Computed values

LAK ΔSCF on r2SCAN geometries run on a-InGaZnO4 at a low density of 5.24 g/cm³, O atom (of a hydroxyl; neighbours In at 2.27 Å (which has 5 O), In at 2.31 Å (6 O), In at 2.31 Å (5 O); H at 0.997 Å; 1.0 Å from the defect) at interstitial H (charge -1; as a hydroxyl; nearest metals In at 2.6 Å, In at 2.6 Å, Ga at 2.7 Å, Ga at 2.8 Å and In at 2.8 Å) (remark: a learned potential made the glass; metals trap two of the electrons, and in HSE06 such forms are almost never as stable as charge +1; without the cell's charged background, about 0.2 eV higher per unit of positive charge) finished: O 1s BE shift vs. mean O BE of the defect-free film = 1.29 eV
r2SCAN ΔSCF on r2SCAN+rVV10 geometries run on α-cristobalite SiO2(101) with 4.9 single silanols per nm², O atom (in a molecule with no bond to the surface; bonded to S) of intact adsorbed MeSO3H, coverage 0.61 per nm² (remark: not checked against measurements) finished: shift in oxygen 1s binding energy from that of oxygen bonded to sulfur in methanesulfonic acid vapor = -0.59 eV, initial-state part of the O 1s shift (relative to O bonded to S in gaseous MeSO3H) = 0.09 eV, final-state (screening) part of the O 1s shift (relative to O bonded to S in gaseous MeSO3H) = -0.68 eV
HSE06 ΔSCF on r2SCAN geometries run on amorphous oxide with a metal composition of In:Ga:Zn = 1:1:4, O atom (neighbours Ga at 1.87 Å (which has 4 O), Zn at 1.98 Å (3 O), Zn at 2.01 Å (5 O), Zn at 2.15 Å (4 O); 2.55 Å from the defect) at an O vacancy holding one H (charge +1; as H on metal; the missing O was bonded to 1 In and 3 Zn; nearest metals Zn at 1.9 Å, Zn at 1.9 Å, Zn at 1.9 Å, In at 2.4 Å and Zn at 3.4 Å) (remark: not checked against measurements; a learned potential made the glass; without the cell's charged background, about 0.2 eV higher per unit of positive charge) finished: O 1s BE shift vs. mean O BE of the defect-free film = 0.14 eV
r2SCAN ΔSCF on HSE06 geometries run on amorphous SiO2 on amorphous InGaZnO4, O atom (bonded to 3 Si at 1.76 to 1.81 Å; 4.7 Å from the defect's centre; 5.7 Å into the amorphous SiO2 from the interface) at an O vacancy (charge +2; 3.0 Å into the amorphous SiO2 from the interface) in a stack (remark: atoms' shifts narrowly missed their lab check; one small model of the interface; includes a wider rearrangement of the stack; atoms move off their sites; not converged with the cell's size) finished: change in the same atom's O 1s binding energy on introducing the defect = 3.02 eV
PBEsol ΔSCF on HSE06 geometries run on HfO2/SiO2 (La-doped) on Si(001), O atom (bonded to 2 Si at 1.64 to 1.71 Å and 1 La at 2.67 Å; at the SiO2/HfO2 interface nearest the channel's upper face) in a stack (remark: atoms' shifts narrowly missed their lab check; one small model of the interface) finished: shift in oxygen 1s binding energy from the average for atoms inside the amorphous SiO2 layer atop the channel = 0.07 eV, O 1s ΔBE (initial-state part, ref. mean BE inside a-SiO2 on the top side of the channel) = 0.34 eV, core-hole relaxation part of the O 1s chemical shift with respect to the interior average of the amorphous SiO2 on the channel's upper surface = -0.27 eV
r2SCAN ΔSCF run on amorphous oxide with a metal composition of In:Ga:Zn = 1:3:6, hydroxyl's O at an O vacancy holding two H (charge +2) (remark: a learned potential made the glass; without the cell's charged background, about 0.2 eV higher per unit of positive charge; some sites aren't minima in HSE06; some sites include a lasting rearrangement of the glass) finished: average O 1s binding energy shift of 4 sites with respect to the O average in the defect-free film = 1.37 eV, minimum ΔEB(O 1s) over 4 sites, referenced to the mean for O in the defect-free film = 1.00 eV, highest of 4 site-resolved oxygen 1s binding-energy shifts, with the oxygen mean in the defect-free film taken as zero = 1.89 eV
HSE06 ΔSCF on r2SCAN+rVV10 geometries run on clean α-Al2O3(0001), O atom (in C2H3O2; bonded to C, and to Al of the surface) of reacted acetic acid (split into C2H3O2 (on Al) and H (on O)), adsorbate coverage of 0.73 per nm² (remark: not checked against measurements; other products may be lower) finished: O 1s core-level shift with respect to C-bound O in gaseous AcOH = -0.65 eV
PBEsol ΔSCF on HSE06 geometries run on (001)Si/SiO2 structure (model no. 3), O atom (bonded to 2 Si at 1.61 to 1.62 Å with an angle of 139°; 3.8 Å from the defect's centre; 3.0 Å into the amorphous SiO2 from the interface) at a Si dangling bond (backed by three Si, a centre of the Pb family) with added Cl (charge 0; 0.2 Å into the Si from the interface) in a stack (remark: atoms' shifts narrowly missed their lab check; one small model of the interface) finished: core-level shift (CLS) of O 1s from its mean binding energy inside the pristine (defect-free) amorphous SiO2 = -0.28 eV, O 1s ΔBE (initial-state part, ref. mean BE inside a-SiO2 without the defect) = -0.16 eV, final-state relaxation component of the oxygen 1s photoemission shift from the average line inside the amorphous SiO2 before the defect is introduced = -0.12 eV